Crystal & Space group & Case & Method & Remark & Result \\
\hline
CuF6Sb & Fm-3m & - & DFT-LDA & - & near-Fermi-level density of states (DOS, window half-width ≈ 0.2 eV) 0.388 states/eV per atom; maximum local spin moment 0.000 μB \\
TiNbSb & I4/mmm & - & DFT (r2SCAN) & - & near-Fermi-level density of states (DOS, window half-width ≈ 0.2 eV) 0.669 states/eV per atom; isotropic shear modulus μ (Hill approximation) 40.16 GPa; Hill-averaged Young's modulus 109.1 GPa; total energy with respect to the I4mm structure -87.18 meV atom⁻¹; Poisson's ratio (Voigt–Reuss–Hill average) 0.358 \\
BaGe2Ru2 & Fddd & at 1.5 GPa & BEEF-vdW & - & near-Fermi-level density of states (DOS, window half-width ≈ 0.2 eV) 0.299 states/eV per atom \\
SnTa & F-43m & - & LDA (VWN) & - & near-Fermi-level density of states (DOS, window half-width ≈ 0.2 eV) 1.234 states/eV per atom; Fermi-surface average of v_F 2.713 10⁵ m/s \\
InS2Y & Cmme & - & DFT (r2SCAN) & - & near-Fermi-level density of states (DOS, window half-width ≈ 0.2 eV) 0.146 states/eV per atom \\
MoN5Ti4 & I4/mmm & on the lattice of HfTi4N5 & TM & - & near-Fermi-level density of states (DOS, window half-width ≈ 0.2 eV) 0.461 states/eV per atom \\
PuRh3 & Pm-3m & - & DFT (PBEsol) & doubtful & near-Fermi-level density of states (DOS, window half-width ≈ 0.2 eV) 4.199 states/eV per atom \\
IrMoNi3Rh3 & P-4m2 & - & v2-sregTM & - & near-Fermi-level density of states (DOS, window half-width ≈ 0.2 eV) 1.575 states/eV per atom \\
MoO6TaV2 & R3 & - & PBEsol+U & - & near-Fermi-level density of states (DOS, window half-width ≈ 0.2 eV) 0.208 states/eV per atom; spin polarisation in the vicinity of the Fermi level -94.64 %; maximum local spin moment 1.826 μB \\
Sr5CaCd4 & P4/mmm & -2% biaxial strain in the (001) plane & DFT (PBEsol) & - & near-Fermi-level density of states (DOS, window half-width ≈ 0.2 eV) 0.793 states/eV per atom; E_strain 4.467 meV atom⁻¹; average of the two in-plane principal stresses (tension taken as positive) -0.928 GPa \\
Ag2Cu4Pt & Imm2 & - & DFT (PBEsol) & - & near-Fermi-level density of states (DOS, window half-width ≈ 0.2 eV) 0.331 states/eV per atom \\
IrMgSn2 & Cmcm & +3% uniaxial strain along [001] & DFT (PBEsol) & - & near-Fermi-level density of states (DOS, window half-width ≈ 0.2 eV) 0.290 states/eV per atom; E_strain 6.865 meV atom⁻¹; σ_uniaxial (tensile > 0) 3.790 GPa \\
Fe4N3 & I4/mmm & - & DFT (PBEsol) & - & near-Fermi-level density of states (DOS, window half-width ≈ 0.2 eV) 1.072 states/eV per atom; spin polarisation in the vicinity of the Fermi level -42.91 %; maximum local spin moment 1.869 μB \\
MnCoGa & I4mm & - & PBEsol+SOC & - & near-Fermi-level density of states (DOS, window half-width ≈ 0.2 eV) 0.986 states/eV per atom; maximum local spin moment 2.929 μB; largest orbital moment magnitude on any atom 0.055 μB \\
GeRe3 & Pm-3n & - & PBEsol+SOC & - & near-Fermi-level density of states (DOS, window half-width ≈ 0.2 eV) 0.934 states/eV per atom \\
RhCu3Al4 & P4/mmm & - & DFT (r2SCAN) & - & near-Fermi-level density of states (DOS, window half-width ≈ 0.2 eV) 0.314 states/eV per atom \\
AsFeMn2 & F-43m & +0.5% uniaxial strain along [111] & DFT (PBEsol) & - & near-Fermi-level density of states (DOS, window half-width ≈ 0.2 eV) 0.779 states/eV per atom; Fermi-surface average of v_F 1.670 10⁵ m/s; spin polarisation in the vicinity of the Fermi level 96.82 %; maximum local spin moment 2.630 μB; E_strain 0.262 meV atom⁻¹; σ_uniaxial (tensile > 0) 1.567 GPa \\
Au3Ni3Sn2 & Pm & +1.6% biaxial strain in the (001) plane, other dimensions held & DFT (r2SCAN) & - & near-Fermi-level density of states (DOS, window half-width ≈ 0.2 eV) 0.528 states/eV per atom; E_strain 6.907 meV atom⁻¹; average of the two in-plane principal stresses (tension taken as positive) 4.235 GPa \\
AlAs3In3N & P3m1 & on the lattice of Ga3AlNAs3 & hybrid DFT (HSE06) & - & near-Fermi-level density of states (DOS, window half-width ≈ 0.2 eV) 0.042 states/eV per atom \\
CrIr3La2P4 & P-4m2 & - & hybrid DFT (HSE06) & - & near-Fermi-level density of states (DOS, window half-width ≈ 0.2 eV) 0.241 states/eV per atom; spin polarisation in the vicinity of the Fermi level -0.64 %; maximum local spin moment 3.373 μB \\
As3Ce2Ir4Mn & P-4m2 & - & LDA+U & not the ground state & near-Fermi-level density of states (DOS, window half-width ≈ 0.2 eV) 1.099 states/eV per atom; spin polarisation in the vicinity of the Fermi level 24.55 %; maximum local spin moment 2.356 μB \\
CoCu3Ti4 & I4mm & - & DFT (r2SCAN) & - & near-Fermi-level density of states (DOS, window half-width ≈ 0.2 eV) 0.791 states/eV per atom \\
NPTi3 & I4/mcm & - & mBEEF & - & near-Fermi-level density of states (DOS, window half-width ≈ 0.2 eV) 0.550 states/eV per atom \\
Ni8Pt & I4/mmm & - & GAM & - & near-Fermi-level density of states (DOS, window half-width ≈ 0.2 eV) 1.730 states/eV per atom; spin polarisation in the vicinity of the Fermi level -82.71 %; maximum local spin moment 0.725 μB \\
Ti2CoAl5 & P4/mmm & at 1.5 GPa & TASK & doubtful: the run may have ended in a false, metastable or unconverged electronic or spin state & near-Fermi-level density of states (DOS, window half-width ≈ 0.2 eV) 0.439 states/eV per atom; spin polarisation in the vicinity of the Fermi level -33.54 %; maximum local spin moment 1.362 μB \\
Cd4Cu2La3 & C2/m & - & DFT (r2SCAN) & - & near-Fermi-level density of states (DOS, window half-width ≈ 0.2 eV) 0.737 states/eV per atom \\
GePt2V & I4/mmm & - & LDA (VWN) & not the ground state & near-Fermi-level density of states (DOS, window half-width ≈ 0.2 eV) 0.817 states/eV per atom; Fermi-surface average of v_F 3.730 10⁵ m/s; spin polarisation in the vicinity of the Fermi level 21.04 %; maximum local spin moment 0.931 μB \\
ZrAu7 & Fm-3m & - & DFT-LDA & - & near-Fermi-level density of states (DOS, window half-width ≈ 0.2 eV) 0.759 states/eV per atom; isotropic shear modulus μ (Hill approximation) 45.28 GPa; Hill-averaged Young's modulus 126.3 GPa; C11 236.0 GPa; C12 182.4 GPa; C44 64.31 GPa \\
purple plague (AuAl2) & Fm-3m & -2% uniaxial strain along [110] & DFT-LDA & - & near-Fermi-level density of states (DOS, window half-width ≈ 0.2 eV) 0.292 states/eV per atom; Fermi-surface average of v_F 11.17 10⁵ m/s \\
Ag3Ga3Ge2Pt & P-62m & - & SCAN+rVV10 & doubtful & near-Fermi-level density of states (DOS, window half-width ≈ 0.2 eV) 0.315 states/eV per atom \\
L12 AgPt3 & Pm-3m & +1% uniaxial strain along [110], other dimensions held & WC & doubtful & near-Fermi-level density of states (DOS, window half-width ≈ 0.2 eV) 0.959 states/eV per atom \\
AlGa & Pm-3m & - & DFT (PBEsol) & - & near-Fermi-level density of states (DOS, window half-width ≈ 0.2 eV) 0.401 states/eV per atom; Fermi-surface average of v_F 16.13 10⁵ m/s; total energy with respect to the Amm2 structure 21.48 meV atom⁻¹ \\